First-principles data

HSE06 + one-dimensional multiphonon theory run on 4H-SiC, F substitutional on C complexed with a C antisite on the Si site, on the hexagonal site of Si and the quasi-cubic site of C, net spin 1 μB at charge 0 and 0 μB at charge -1 (remark: such values missed their lab check badly, and real capture can be far faster) finished: electron capture cross-section σn at 300 K via direct multiphonon emission, defect charge q = 0 before capture = 1.5e-14 cm², electron capture cross-section σn at 150 K via direct multiphonon emission, defect charge q = 0 before capture = 2.2e-14 cm², electron capture cross-section σn at 450 K via direct multiphonon emission, defect charge q = 0 before capture = 1.1e-14 cm², direct multiphonon rate coefficient for electron capture at T = 300 K into the defect with initial charge q = 0 = 2.9e-07 cm³/s, thermal activation energy of σn near 300 K, electron capture at q = 0 = -0.02 eV
ωB97M-V/SMD//B3LYP-D4 run on Si(OH)3-OSi(NH2)3 + HF2⁻ reaction in water (Si–O cleavage, silicon oxynitride cluster model), 3 further explicit waters, etchant at 1 mol/L, associative path (remark: this method missed its lab check) finished: E_elec(RC) rel. to isolated reactants = -89.0 kJ/mol, electronic energy of TS1 (Si–F bond formation) relative to the isolated reactants = -48.5 kJ/mol, ΔEel(separated reactants → intermediate adduct) = -73.0 kJ/mol, electronic energy change from the isolated reactants to transition state 2 (Si-O bond dissociation) = -49.2 kJ/mol, electronic energy change from the isolated reactants to the product complex = -64.0 kJ/mol
PBEsol on rescaled r2SCAN geometries run on titanium aluminum nitride (TiAlN2) (I41/amd), I bound to the Ti vacancy, I next to 6 N and 3 Ti, one Al atom moved from its own site to a site of Ti, including the vacancy's formation, I taken from HI with release of H2, removed Ti referred to the pure element (remark: not checked against measurements) finished: solution energy without ZPE correction = 11.81 eV, ZPE-corrected solution energy (ZPE from r2SCAN) = 11.84 eV
CCSD(T)//ωB97X-D3(BJ) run on cleavage of the WClBr3–Br bond in gas-phase WClBr4 (remark: not checked against measurements; some of this molecule's thresholds have a large triples correction) finished: dissociation energy at 0 K = 2.02 eV
DFT-r2SCAN run on Be-doped AlP (F-43m, 3.8×10²⁰ cm⁻³, 1.56% of Al sites substituted), periodic array of neutral dopants, at the undoped r2SCAN lattice, no spin-orbit coupling (remark: not checked against measurements) finished: Fermi velocity relative to that of the undoped band, corrected for supercell zone folding = 0.97, spectral weight of the unfolded band at the Fermi surface = 93 %, proportion of the band's wavefunction weight on Be sites at E = EF = 0.9 %, site-projected band weight at the Fermi surface (replaced atom, before doping) = 0.3 %
DFT-PBEsol run on Ni (Fm-3m), (11 -1 1) surface plane, unreconstructed, vicinal to (100) (remark: not checked against measurements) finished: workfunction = 5.0 eV
BEEF-vdW on rev-vdW-DF2 geometries run on clean Ta(110), ordered monolayer of the carboxylic acid C8H8O2 (R-COOH → RCOO* + ½ H2, R = benzyl), 4.35 molecules per nm², 2 per cell (remark: this kind of calculation missed its lab check; such changes were mostly too negative; a carboxylate has bent over, and binds through its carbon too) finished: coating-induced work function change = -1.30 eV
r2SCAN ΔSCF on r2SCAN+rVV10 geometries run on GaAs(110), with one OH on each top Ga and one H on each top As, W atom (in F5W; bonded to 5 F, and to O of the surface) of the adsorbed product of the step O-H* + WF6 → O-WF5* + HF, coverage 0.74 per nm² (remark: not checked against measurements; the surface is metastable, as it has a lower form; the product may have lower forms; less sure for a transition metal in a compound) finished: W 4f7/2 CLS in the initial-state approximation, relative to W bonded to 6 F in an isolated WF6 molecule = -1.74 eV
DFT-PBEsol run on Al-site Ti at the coincidence interface of RhAl(110) on O-terminated α-quartz SiO2(0001), one solute atom per 1.25 nm², matched at 10:6 surface cells, rotated by 0°, SiO2 strained by 0.9% and -1.1% (remark: the same calculation in r2SCAN missed its lab check; an idealized interface, with no sites tried inside the SiO2; the partner has distorted; the conductor would break within itself first; the fracture surfaces are metastable; the bare oxygen-rich face may have a lower form) finished: Rice-Wang strengthening energy per solute atom (positive = strengthening, negative = embrittling), solute remaining on the RhAl surface = 0.50 eV
r2SCAN+rVV10 run on β-Si3N4(0001) with 6.0 NH2 and 6.0 NH per nm², band of the rock of NH2 bonded to Si (one mode per cell) at the reacting site before the step N-H* + N-HfCl3* → (N)2HfCl2* + HCl (earlier: HfCl4 binds at N-H and loses Cl as HCl), 1.5 nm² cell (remark: such values missed their lab check in r2SCAN+rVV10; less sure, as it couples to atoms that were held) finished: ν̃_harm = 810 1/cm, harmonic wavenumber with deuterium substituted for hydrogen = 688 1/cm
r2SCAN+rVV10 run on hexagonal wurtzite Al0.67Sc0.33N(0001) slab between the Ti-terminated (111) surfaces of two TiN electrodes shorted together, 8 cation planes thick, ordered alloy with zigzag chains of the rarer cation, rock-salt TiN strained to fit the film, single domain, with Si in place of all the outermost cations at its top interface, polarized toward the top interface (remark: not checked against measurements; the electrode is strained by up to 5.6%) finished: out-of-plane internal field E_int in the film (positive if parallel to the polarization) = 7.1 MV/cm
optB88-vdW on rev-vdW-DF2 geometries run on clean Rh(111), ordered monolayer of the phosphonic acid C11H26NO3P (R-PO(OH)2 → RPO3H* + ½ H2, R = 11-aminoundecyl), 3.22 molecules per nm², 1 per cell (remark: not checked against measurements; noisy by about 0.05 eV) finished: work function Φ of the uncoated substrate = 5.47 eV
r2SCAN ΔSCF on HSE06 geometries run on Al2O3/Ge(001) stack, Al atom (bonded to 4 O at 1.87 to 2.08 Å; 1.7 Å from the defect's centre; 5.1 Å into the amorphous Al2O3 from the interface) at an O vacancy (charge 0; 3.5 Å into the amorphous Al2O3 from the interface) in a stack (remark: atoms' shifts narrowly missed their lab check; one small model of the interface; the frozen core made Al's shifts 12% off in test molecules) finished: Al 2p binding energy shift with respect to the same atom without the defect = -0.57 eV
HSE06-D3(BJ)//r2SCAN+rVV10 run on bulk solid phase of CaF2 (Fm-3m), etch reaction CaF2(s) + 2 pyridine(g) → CaF2(py)2(g) (py = pyridine) (remark: only r2SCAN+rVV10 has a lab check's verdict) finished: energy change of the overall reaction per etched atom = 2.53 eV
DFT-r2SCAN run on cubic Y2O3 (Ia-3), Hf substitutional on Y, on the Y site with 6 O neighbours at a mean 2.28 Å, net spin 0 μB at charge +1 and 1 μB at charge 0, in a metastable form at charge +1 (remark: such energies were too low in their lab check) finished: vertical photoionisation energy for electron release from charge state 0 = 1.56 eV
DFT-r2SCAN run on niobium nitride (NbN) (P-6m2), In substitutional on Nb finished: Bader charge on In = 1.20 e, atomic magnetic moment of indium = 0 Bohr magnetons, relaxation volume = 4.0 Å³, minimum In-N distance = 2.35 Å, minimum In-Nb distance = 2.89 Å